Calculated properties

* Co3Si [Cmcm, #63]: HSE06 (remark: doubtful: it relaxed to a cell whose proportions differ from the given one's by over 8%) formation energy -0.4 eV per atom